First-principles data

Task: estimate the HSE06+D3(BJ) result for GaTlSSe (space group P6₃mc, hexagonal).
Answer: lowest optical phonon frequency at Γ (imaginary shown as negative) 20.01 cm^-1

Q: What does PBEsol give for B3 beryllium selenide?
A: The mean atomic volume is 17.0 Å3/atom.

Q: What does r²SCAN give for W2Nb2CN3 (space group Amm2)?
A: The electrical resistivity at 300 K is 17.6 micro-ohm cm.

Task: estimate the r²SCAN result for Cs₂SCl₄Br₂ (space group I4/mmm, tetragonal).
Answer: electron effective mass m* 0.60 m_0